DFT results

YScCu2O4 [P-3m1], (0001) biaxial strain, ε = -3.6% by mBJ (remark: doubtful) → hole eff. mass (directional harmonic avg.) 2.838 m0
Mg2Al2Se5 [P-3m1] by SCAN+rVV10 → hole eff. mass (directional harmonic avg.) 0.685 m0
CH6BF4N3 [R3m], pressure: 4 GPa by GLLB-SC → hole eff. mass (directional harmonic avg.) 4.235 m0
ScAl3P4S12Se4 [P1] by M11-L → hole eff. mass (directional harmonic avg.) 1.753 m0
KNCO [R3m] by vdW-DF-cx (remark: doubtful) → hole eff. mass (directional harmonic avg.) 2.546 m0
LiNbRuSi [F-43m] by r2SCAN → hole eff. mass (directional harmonic avg.) 0.589 m0, G_VRH 95.30 GPa, VRH Young's modulus 245.0 GPa, single-crystal elastic constant C11 270.6 GPa, single-crystal elastic constant C12 150.3 GPa
strontium indate [Ama2] by r2SCAN → hole eff. mass (directional harmonic avg.) 1.260 m0
C15H10O2 [P-1] by rVV10 → hole eff. mass (directional harmonic avg.) 2.256 m0
Cd2HgZnS4 [P1] by PBEsol → hole eff. mass (directional harmonic avg.) 0.274 m0, energy relative to the Pm ordering with 62% unlike pairs -2.103 meV atom⁻¹
Cu4InGaAl2S8 [Amm2], uniaxially strained by +1% along [100] by r2SCAN → hole eff. mass (directional harmonic avg.) 0.611 m0, strain-induced change in total energy 0.565 meV atom⁻¹, uniaxial stress (tension positive) 1.014 GPa
RbKH2I4 [I4] by PBEsol → hole eff. mass (directional harmonic avg.) 0.800 m0, energy relative to the I422 ordering with 100% unlike pairs -1.434 meV atom⁻¹
CsLiTeBr4Cl2 [C2], at 4 GPa by TASK (remark: doubtful) → hole eff. mass (directional harmonic avg.) 3.070 m0
half-Heusler TiPtGe [F-43m], +1.2% shear strain between [001] and [110] by r2SCAN → hole eff. mass (directional harmonic avg.) 0.630 m0, strain-induced change in total energy 0.699 meV atom⁻¹, shearing stress (τ) 1.064 GPa
selenium [C2/c], (001) biaxial strain, ε = +1% by rev-vdW-DF2 → hole eff. mass (directional harmonic avg.) 0.976 m0, strain-induced change in total energy 0.416 meV atom⁻¹, direction-averaged in-plane stress σ_ip (positive for tension) 0.287 GPa [observed: unstrained Se (trigonal, P3121): hole mass = 1.4 m_e (density-of-states)]
elpasolite cesium sodium scandium chloride by mBEEF (remark: doubtful) → hole eff. mass (directional harmonic avg.) 2.013 m0
K2CaPbI6 [Fm-3m] by HSE06 (remark: doubtful) → hole eff. mass (directional harmonic avg.) 1.082 m0
PbZn2O3 [Immm] by mBJ (remark: doubtful) → hole eff. mass (directional harmonic avg.) 1.103 m0
carbon dioxide [Pbcn] by TASK (remark: doubtful) → hole eff. mass (directional harmonic avg.) 4.230 m0
C3H3N7S3 [P-1] by rVV10 (remark: doubtful) → hole eff. mass (directional harmonic avg.) 5.923 m0
BaSrPb2Zn2N4 [Amm2] by revTPSS → hole eff. mass (directional harmonic avg.) 0.264 m0
ScInGaAlAs4 [Pm], pressure: 0.5 GPa by AM05 → hole eff. mass (directional harmonic avg.) 0.147 m0
brownmillerite barium indate by SCAN (remark: doubtful) → hole eff. mass (directional harmonic avg.) 0.714 m0
Lu3AlO6 [Cmc2_1], (100)-plane biaxial strain: +3.6%, cell clamped out of plane by PBEsol (remark: doubtful) → hole eff. mass (directional harmonic avg.) 1.542 m0
CH3F2NOS [P-1], pressure: 0.5 GPa by rev-vdW-DF2 (remark: doubtful) → hole eff. mass (directional harmonic avg.) 5.836 m0